free-standing monolayer 2H-WSe$_{2}$ with O replacing Se next to a vacancy of Se in the opposite Se plane
functional: r²SCAN+rVV10
lowest-energy charge state for a mid-gap Fermi level: 0.00 e